Computed values

We ran r2SCAN on sulfur replacing carbon (SC) in 4H-carborundum (4H polytype, hexagonal (h) C site, charge +2) and found that its S–Si distance to the 3 nearest Si neighbors is 2.18 Å, its k_stretch(S–Si) for the 3 nearest Si atoms is 8.3 eV/Å², its S–Si distance (4th nearest Si atom) is 2.20 Å and its k_stretch(S–Si) for the 4th nearest Si is 7.7 eV/Å².